| Crystal | Symmetry | Functional | Remark | Relative total energy (Cmcm phase taken as zero) [meV/atom] |
|---|---|---|---|---|
| tetragonal ZrSi₂ | I4/mmm | DFT (PBEsol) | doubtful: it includes the strain energy of another functional's geometry | 266.4 |
| alpha-MoO₃ | - | rev-vdW-DF2 | - | -17.36 |
| LaAlO3 | I4/mcm | DFT-LDA | doubtful: it includes the strain energy of another functional's geometry | -109.4 |
| orthorhombic MgTi₂O₅ | Cmc2₁ | AM05 | - | 25.53 |